DFT results

1. SbGaN2 in R-3m: SevenNet-0 (machine-learned potential) formation energy per atom 0.59 eV per atom